Calculated properties

crystal  symmetry  system  theory  remark  result
La3MnGaSe7  P6_3  selenium-site tellurium (site 2 of 3), on 1 of 28 sublattice sites  hybrid DFT (HSE06)  not the ground state  energy of substitution 0.8 eV
(11-20) BiGaO3 surface  R-3  7.8 Å thick film  DFT (r2SCAN)  -  E_vac − E_VBM 6.3 eV